DFT results

PtNi$_3$Ge$_2$ (space group P4mm, No. 99), Ga dopant on a Ge site (next to 5 Ni and 4 Pt), 1-in-8 replacement; r²SCAN; lattice parameter a 3.560 angstrom; length of lattice vector c 6.109 angstrom; average distance from the impurity site to the 9 nearest atoms 2.491 angstrom; volume change per atom -0.266 %
YTiNbIr$_2$ (space group I$\bar{4}$m2, No. 119), Ni dopant on an Ir site, 1-in-10 replacement; r²SCAN; lattice parameter a 4.340 angstrom; length of lattice vector c 10.41 angstrom; average distance from the impurity site to the 5 nearest atoms 2.490 angstrom; volume change per atom -1.114 %